Computed values

With r²SCAN, we obtain for orthorhombic TlCuHfS$_{3}$ (Cmcm) a Fröhlich coupling α of the electrons of 1.87, a binding of the electrons' large polaron of 47.9 meV, a Fröhlich coupling α of the holes of 2.12, a binding of the holes' large polaron of 52.7 meV, a mean energy of the longitudinal polar phonons of 26 meV and an electronic permittivity behind the polarons of 8.73.